Calculated properties

CsInBr3 in Fm-3m was studied in r²SCAN+rVV10, where its energy of formation equals -1.41 eV/atom.
SrRuZnH6 in F-43m was studied in hybrid DFT (HSE06), where its calculated least direct gap equals 3.79 eV.
Pd4ZnAl3 in Im-3m was studied in DFT (r2SCAN), where its energy of formation equals -0.82 eV/atom.
YAc2CoO6 in R-3 was studied in r²SCAN+U, where its volume equals 13.5 Å³/atom.